monoclinic MnAgP2Se6 in C2, no. 5 | r2SCAN+rVV10 | Ag 4d PDOS at EF (states/eV/Ag atom): 0.23 | Mn 3d PDOS at EF (states/eV/Mn atom): 0.61 | P 3p PDOS at EF (states/eV/P atom): 0.022 | Se 4p PDOS at EF (states/eV/Se atom): 0.48